- Sc₂S₃ (P-3m1), free-standing 2D crystal, 2-layer: DFT (LDA) IP 7.08 eV
- AgInSe₂ (R-3m), (11-20)-oriented surface, film 9.9 angstroms in thickness: hybrid DFT (HSE06) IP 5.19 eV
- Li2O (Fm-3m), (110) surface, 4.9 Å film: DFT (r2SCAN) IP 4.96 eV
- ScBiS₃ (P2₁/m), (100)-oriented surface, film 18.3 angstroms in thickness: HISS+SOC IP 7.60 eV
- Bi2Se3 (R-3c), (0001) surface, 13.0 Å film: HSEsol IP 5.19 eV
- HgC₄N₂H₄Br₂ (C2/m), (100)-oriented surface, film 17.9 angstroms in thickness: DFT (r2SCAN) IP 6.04 eV
- Cs₂LaAgI₆, (10-10) slab, around 7 angstroms thick, outermost iodine swapped out for chlorine: SG4 IP 4.92 eV
- LaNbO₄ (P2/c), (010)-oriented surface, film 5.7 angstroms in thickness: DFT (r2SCAN) IP 6.97 eV
- MgLa₂SiO₆ (I4/m), (100)-oriented surface, film 5.4 angstroms in thickness: optPBE-vdW IP 5.80 eV
- SrCuSeF (P4/nmm), (100)-oriented surface, film 4.0 angstroms in thickness: SOGGA IP 3.80 eV
- rhombohedral BaBiO3 (R-3), (11-20) surface, 9.3 Å film: r2SCAN+rVV10 IP 5.25 eV
- WMo₂Se₆ (Cm), free-standing 2D crystal, 1 ML: r2SCAN+D3(BJ) IP 5.47 eV
- HfZr₂SiC₄ (P3m1), (11-20)-oriented surface, film 5.2 angstroms in thickness: hybrid DFT (HSE06) IP 3.30 eV
- MgTl₂SiSe₄ (I-42m), (100)-oriented surface, film 7.9 angstroms in thickness: AM05 IP 5.73 eV
- RbSbO₂ (C2/c), (001)-oriented surface, film 7.0 angstroms in thickness: BEEF-vdW IP 4.56 eV
- Li₂SrSnSe₄ (I-42m), (100)-oriented surface, film 3.5 angstroms in thickness: r2SCAN+SOC IP 6.10 eV
- Hg3Zn2Te5 (Imm2), (100) surface, 8.9 Å film: MS-B86bl IP 4.96 eV
- SiC, P substituting for Si in a sheet, 6.25% P: DFT (LDA) IP 3.36 eV
- Zn₃Se₂Te (Cc), (010)-oriented surface, film 12.3 angstroms in thickness: DFT (LDA) IP 5.53 eV
- SrSnS2 (P21/m), (100) surface, 8.4 Å film: DFT-PBEsol IP 4.47 eV
- LuScO₃ (Pnma), (001)-oriented surface, film 10.6 angstroms in thickness: DFT-PBEsol IP 5.79 eV
- InAl₂B₂As₅ (Cm), (010)-oriented surface, film 5.6 angstroms in thickness: BEEF-vdW IP 5.30 eV
- Cd₅S₂SeTe₂ (Cm), (010)-oriented surface, film 8.7 angstroms in thickness: hybrid DFT (HSE06) IP 6.11 eV
- Sb2SSe2 (R3m), sheet, 1 layer: TASK (remark: doubtful) IP 5.89 eV